Ca2H3AsO6 in P-62m | r2SCAN+D3(BJ)-ATM | computed minimum vertical band gap: 1.559 eV
Ni3FeSi2 in P-3m1 | DFT (PBE) | net magnetization: 0.17 μB per atom
WMo3S8 in Cm, +1.5% uniaxial strain along [001] | PET-OMat-S+D3(BJ) (machine-learned potential) | cell volume per atom: 17.7 Å³ per atom
NiPt2Fe in P4/mmm | DFT (PBEsol) | ΔHf: -0.19 eV per atom